Computed values

Crystal	Symmetry	Case	Method	Remark	Lattice thermal conductivity κL at 200 K [W m-1 K-1]	Lattice thermal conductivity κL at 400 K [W m-1 K-1]	Lattice thermal conductivity κL at 600 K [W m-1 K-1]
gallium phosphide (GaP)	-	Ru incorporated on the Ga sublattice, charge +1, no free-carrier scattering, 1e20 defects/cm³	HSE06 (partly with r²SCAN force constants) + T-matrix and Boltzmann transport	the same calculation in r2SCAN missed its lab check on dopants that give free carriers; the defect's scattering is probably a little low; from a small supercell, whose images affect the defect strongly	128	62.6	40.4
baddeleyite (zirconia)	-	Ge incorporated on the Zr sublattice, neutral, 1e20 defects/cm³, averaged over directions	PBEsol (partly with r²SCAN force constants) + T-matrix and Boltzmann transport	the same calculation in r2SCAN missed its lab check; the host's anharmonic force constants fit less well than usual	15.0	7.40	5.17
silicon (Si)	-	interstitial Cu atom, neutral, 1 unpaired electron, 1e20 defects/cm³	r²SCAN + T-matrix and Boltzmann transport	this method missed its lab check; leaves out scattering by the defect's spin or reorientation; sensitive to a small gap between the defect's levels	112	63.6	45.0
cubic indium oxide	-	Pt incorporated on the In sublattice, S6-symmetric In site, charge +2, 1 unpaired electron, no free-carrier scattering, 1e20 defects/cm³	HSE06 (partly with r²SCAN force constants) + T-matrix and Boltzmann transport	the same calculation in r2SCAN missed its lab check on dopants that give free carriers; the defect's scattering is probably a little low; leaves out scattering by the defect's spin or reorientation	18.6	8.60	5.90
zinc blende GeSi	-	interstitial C atom, ordered model, charge +1, 1 unpaired electron, no free-carrier scattering, 1e20 defects/cm³	PBEsol (partly with r²SCAN force constants) + T-matrix and Boltzmann transport	the same calculation in r2SCAN missed its lab check on dopants that give free carriers; leaves out scattering by the defect's spin or reorientation; from a small supercell, whose images affect the defect strongly; the real, disordered material conducts heat much less well	52.8	30.9	22.9
zinc blende silicon carbide	-	S incorporated on the C sublattice, charge +1, 1 unpaired electron, no free-carrier scattering, 1e20 defects/cm³	HSE06 (partly with r²SCAN force constants) + T-matrix and Boltzmann transport	the same calculation in r2SCAN missed its lab check on dopants that give free carriers; the defect's scattering is probably a little low; leaves out scattering by the defect's spin or reorientation; may not be converged in the phonon mesh	504	234	158
gallium arsenide (GaAs)	-	interstitial Co atom, charge +1, 2 unpaired electrons, no free-carrier scattering, 1e20 defects/cm³	PBEsol (partly with r²SCAN force constants) + T-matrix and Boltzmann transport	the same calculation in r2SCAN missed its lab check on dopants that give free carriers; the defect's scattering is probably a little low; leaves out scattering by the defect's spin or reorientation	34.7	18.5	12.5
α-beryllium oxide	-	B incorporated on the O sublattice, charge -3, no free-carrier scattering, 1e20 defects/cm³, averaged over directions	PBEsol (partly with r²SCAN force constants) + T-matrix and Boltzmann transport	the same calculation in r2SCAN missed its lab check on dopants that give free carriers; the defect's scattering is probably a little low	226	114	83.9
zinc telluride (ZnTe)	-	Sb incorporated on the Zn sublattice, charge +1, no free-carrier scattering, 1e20 defects/cm³	r²SCAN + T-matrix and Boltzmann transport	this method missed its lab check on dopants that give free carriers; the defect's scattering is probably a little low	10.1	5.86	4.09
alpha-alumina	-	interstitial P atom, charge -1, no free-carrier scattering, 1e20 defects/cm³, averaged over directions	PBEsol (partly with r²SCAN force constants) + T-matrix and Boltzmann transport	the same calculation in r2SCAN missed its lab check on dopants that give free carriers; the defect's scattering is probably a little low	35.6	18.0	12.8
cubic diamond (carbon)	-	interstitial Ni atom, charge +1, 1 unpaired electron, no free-carrier scattering, 1e20 defects/cm³	r²SCAN + T-matrix and Boltzmann transport	this method missed its lab check on dopants that give free carriers; leaves out scattering by the defect's spin or reorientation; may not be converged in the phonon mesh; rough, as its electronic state depends on the k-points; rough, as an atom is too loosely held to be harmonic	446	308	294
zinc blende aluminum phosphide	-	Ru incorporated on the Al sublattice, charge +1, no free-carrier scattering, 1e20 defects/cm³	r²SCAN + T-matrix and Boltzmann transport	this method missed its lab check on dopants that give free carriers; the defect's scattering is probably a little low	68.7	39.5	28.2
indium gallium zinc oxide (ZnInGaO4)	R3m	Ag incorporated on the Ga sublattice, ordered model, neutral, 1e20 defects/cm³, averaged over directions	HSE06 (partly with r²SCAN force constants) + T-matrix and Boltzmann transport	the same calculation in r2SCAN missed its lab check; the real, disordered material conducts heat much less well	31.8	14.5	9.46
alpha-Ga2O3	R-3c	Cl on O's site, charge +1, no free-carrier scattering, 1e20 defects/cm³, averaged over directions	PBEsol (partly with r²SCAN force constants) + T-matrix and Boltzmann transport	the same calculation in r2SCAN missed its lab check on dopants that give free carriers; the defect's scattering is probably a little low	22.4	10.2	6.78
germanium (Ge)	-	interstitial P atom, charge -1, no free-carrier scattering, 1e20 defects/cm³	r²SCAN + T-matrix and Boltzmann transport	this method missed its lab check on dopants that give free carriers; rough, as its electronic state depends on the k-points; rough, as an atom is too loosely held to be harmonic; sensitive to a small gap between the defect's levels	48.4	27.4	19.4
rutile tin dioxide	-	Al incorporated on the Sn sublattice, neutral, 1 unpaired electron, 1e20 defects/cm³, averaged over directions	PBEsol (partly with r²SCAN force constants) + T-matrix and Boltzmann transport	the same calculation in r2SCAN missed its lab check; leaves out scattering by the defect's spin or reorientation; sensitive to a small gap between the defect's levels	38.8	20.7	14.2
zinc-blende BP	F-43m	Cr on B's site, charge -1, no free-carrier scattering, 1e20 defects/cm³	r²SCAN + T-matrix and Boltzmann transport	this method missed its lab check on dopants that give free carriers	274	128	90.5
MgO	Fm-3m	Bi on Mg's site, charge +3, no free-carrier scattering, 1e20 defects/cm³	HSE06 (partly with r²SCAN force constants) + T-matrix and Boltzmann transport	the same calculation in r2SCAN missed its lab check on dopants that give free carriers; the defect's scattering is probably a little low	42.6	26.3	18.4
cubic boron arsenide	F-43m	Mo incorporated on the B sublattice, neutral, 1 unpaired electron, 1e20 defects/cm³	r²SCAN + T-matrix and Boltzmann transport	this method missed its lab check; leaves out scattering by the defect's spin or reorientation; rough, as its electronic state depends on the k-points	156	104	84.7
zinc selenide (ZnSe)	-	interstitial H atom, charge +1, no free-carrier scattering, 1e20 defects/cm³	r²SCAN + T-matrix and Boltzmann transport	this method missed its lab check on dopants that give free carriers; the defect's scattering is probably a little low; rough, as an atom is too loosely held to be harmonic	14.8	8.56	5.90